Calculated properties

When ternary skutterudite Rh2Ge3S3 is calculated with r²SCAN with independent particles and HSE06's gap, the photovoltaic efficiency limit for an absorber thickness of 50 nm is 11.5 %. We ran an independent-particle absorption spectrum (r²SCAN+rVV10, shifted to HSE06's gap) on SbPTe3 [R3m] and found that its photovoltaic efficiency limit for an absorber thickness of 50 nm is 9.5 %, its optical anisotropy Δn (589 nm) is 1.069, its n(589 nm) is 4.63 and its calculated offset of the absorption edge above E_g is 0.01 eV. We ran r²SCAN with independent particles and HSE06's gap on RbPd2Se3 [No. 166] and found that its photovoltaic efficiency limit for an absorber thickness of 50 nm is 23.8 %.